Simulation summary

Task: estimate the r2SCAN+D3(BJ) result for tetragonal InGa2P3 [I-4m2].
Answer: hole effective mass (harmonic mean over directions) 0.218 m_0

Task: estimate the PBE+D3(BJ) result for hexagonal InTe [P63/mmc] (uniaxial strain ∥ [11-20]: +1.6%) (remark: without LO-TO splitting).
Answer: maximum zone-center phonon frequency (no LO-TO splitting) 201 cm⁻¹

Task: estimate the LDA result for Cs2AgCrCl6 [P-3m1].
Answer: formation energy -1.61 eV atom⁻¹

Q: What does PBE0 give for orthorhombic BaTiO3 (ε_biax = -2.4% in the (001) plane)?
A: The calculated Eg is 4.25 eV.
Experimentally, BaTiO3 (P4mm) has a band gap of 3.3 eV (n-type).